First-principles data

Compound & Case & Method & Shortest bond length from Ti to the ligand's alcohol O [Å] & Longest bond length from Ti to the ligand's alcohol O [Å] & d(Ti–O$_{oxo}$) [Å] & Shortest bond distance r(Ti–OH) [Å] & Longest Ti–OH bond [Å] \\
\hline
[TiO(C$_{2}$H$_{4}$O$_{2}$)(OH)$_{2}$]²⁻ in aqueous solution & distorted square pyramidal, singlet, ligand bound by 2 alcohol O; ligand, in any protonation state: ethylene glycol & B3LYP-D4/C-PCM with no outer waters & 1.992 & 2.014 & 1.704 & 1.958 & 1.974 \\